We ran transition-state theory on ωB97M-V//r2SCAN+rVV10 on the reaction B(CH3)3(g) → B(CH3)2* + CH3* (dissociative adsorption) at two neighbouring rebonded atoms at a step's foot (bare Si and bare Si) on otherwise H-covered Si(001)-2×1 with rebonded SB steps (4.73 nm² cell) (remark: r2SCAN+rVV10 missed its lab check on barriers) and found that its log10 of the gas-surface reaction rate in s⁻¹ per free site at a reactant gas pressure of 1 Torr and 400 °C is 4.3, its log10 of the gas-surface reaction rate in s⁻¹ per free site at a reactant gas pressure of 1 Torr and 600 °C is 3.4, its log10 of the gas-surface reaction rate in s⁻¹ per free site at a reactant gas pressure of 1 Torr and 800 °C is 2.8, its log10 of the gas-surface reaction rate in s⁻¹ per free site at a reactant gas pressure of 1 Torr and 1000 °C is 2.5, its base-10 logarithm of the rate constant (s⁻¹) at 400 °C, with the adsorbed state as the initial state is 11.8 and its base-10 logarithm of the rate constant (s⁻¹) at 600 °C, with the adsorbed state as the initial state is 12.0.

We ran transition-state theory on RPBE//r2SCAN+rVV10 on the reaction O-SiH2(NEt2)* + N2O → O-SiH(NEt2)(OH)* + N2 (oxidant's insertion; following O-H* + SiH2(NEt2)2 → O-SiH2(NEt2)* + HNEt2; the grafted Si is bonded to one O of the surface) on α-cristobalite SiO2(101) with 4.9 single silanols per nm² (1.63 nm² cell) (remark: not checked against measurements) and found that its log10 of the gas-surface reaction rate in s⁻¹ per free site at a reactant gas pressure of 1 Torr and 100 °C is -26.2, its log10 of the gas-surface reaction rate in s⁻¹ per free site at a reactant gas pressure of 1 Torr and 200 °C is -20.1, its log10 of the gas-surface reaction rate in s⁻¹ per free site at a reactant gas pressure of 1 Torr and 300 °C is -16.0 and its log10 of the gas-surface reaction rate in s⁻¹ per free site at a reactant gas pressure of 1 Torr and 400 °C is -13.2.